Calculated properties

We ran PBEsol on the (11$\bar{2}$0) 2H-copper(I) aluminate surface (space group P6$_{3}$/mmc, no. 194) (4.3 Å thick film) and found that its γ$_{surf}$ is 1.58 J/m².
When the (10$\bar{1}$0) hcp palladium surface (space group P6$_{3}$/mmc, no. 194) (14.1 Å thick film) is calculated with MEAM (force field), the γ$_{surf}$ is 1.44 J/m². In the lab, Pd (fcc, Fm-3m) shows a mean surface energy of 2.1 J/m².
We ran LDA on the (110) zinc-blende cadmium telluride surface (9.4 Å thick film) (remark: doubtful: it includes the strain energy of another functional's geometry) and found that its γ$_{surf}$ is 0.33 J/m².
When the (110) tetragonal Ir1 Ru1 surface (space group P4/mmm, no. 123) (9.6 Å thick film) is calculated with SevenNet-l3i5 (machine-learned potential), the γ$_{surf}$ is 2.80 J/m².
When the (010) orthorhombic ordered TaAs$_{0.5}$P$_{0.5}$ surface (space group Imm2, no. 44) (3.4 Å thick film) is calculated with PBE, the γ$_{surf}$ is 1.75 J/m².
We ran LDA on the (11$\bar{2}$0) rhombohedral Pd1 Pt1 Te2 surface (space group R3m, no. 160) (6.0 Å thick film) (remark: doubtful: it includes the strain energy of another functional's geometry) and found that its γ$_{surf}$ is 0.85 J/m².
When the (110) surface of NiCuAl2 (space group P4/mmm) (6.2 Å film) is calculated with PBE (remark: doubtful: it includes the strain energy of another functional's geometry), the γ$_{surf}$ is 1.24 J/m².
We ran PBEsol on the (100) surface of WMoSi4 (space group C2/m) (11.7 Å film) and found that its γ$_{surf}$ is 2.74 J/m².
When the (100) tetragonal ordered Sn$_{0.5}$Ge$_{0.5}$O$_{2}$ surface (space group P$\bar{4}$2$_{1}$m, no. 113) (4.6 Å thick film) is calculated with PBEsol, the γ$_{surf}$ is 1.09 J/m².
We ran PET-OMAD-S (machine-learned potential) on the (100) tetragonal Co2 Si2 Zr1 surface (space group I4/mmm, no. 139) (3.7 Å thick film) and found that its γ$_{surf}$ is 2.52 J/m².
When the (110) zinc-blende indium bismuthide surface (9.7 Å thick film) is calculated with PBE, the γ$_{surf}$ is 0.25 J/m².
When the (100) tetragonal strontium lanthanum gallate surface (space group I4mm, no. 107) (3.8 Å thick film) is calculated with LAK (remark: doubtful: it includes the strain energy of another functional's geometry), the γ$_{surf}$ is 1.03 J/m².
We ran vdW-DF-C09 on the (010) surface of Li4AlTaO6 (space group Amm2) (5.2 Å film) (remark: doubtful: it includes the strain energy of another functional's geometry) and found that its γ$_{surf}$ is 0.79 J/m².
When the (101) tetragonal Pt1 Si4 surface (space group P4/nbm, no. 125) (5.4 Å thick film) is calculated with PBEsol (remark: doubtful: it includes the strain energy of another functional's geometry), the γ$_{surf}$ is 1.06 J/m².
When the (100) matlockite-type BaFCl surface (11.1 Å thick film) is calculated with rev-vdW-DF2 (remark: doubtful: it includes the strain energy of another functional's geometry), the γ$_{surf}$ is 0.57 J/m².
When the (311) cubic gold surface (space group Fm$\bar{3}$m, no. 225) (11.1 Å thick film) is calculated with PBEsol, the γ$_{surf}$ is 1.20 J/m². In the lab, Au (fcc, Fm-3m) shows a mean surface energy of 1.4 J/m² (solid surface tension).